Calculations on Ag9Al5Si in R3, rhombohedral with BLYP yield a density of states within about 0.4 eV of the Fermi energy of 0.228 states/eV per atom. With DFT (LDA), we obtain for Ti4S2Se5Te in P3m1, trigonal (using the Hf4S2Se5Te cell parameters) (remark: doubtful: the average over energy may be far from the value at the Fermi level itself, and can even change the other way) a density of states within about 0.4 eV of the Fermi energy of 0.576 states/eV per atom. Calculations on Pt3PbSb2 in Cmcm with hybrid DFT (HSE06) yield a density of states within about 0.4 eV of the Fermi energy of 0.394 states/eV per atom. With TPSS, we obtain for AgCu2GaS4 in Pmn21 (-2% uniaxial strain along [001]) a density of states within about 0.4 eV of the Fermi energy of 0.682 states/eV per atom.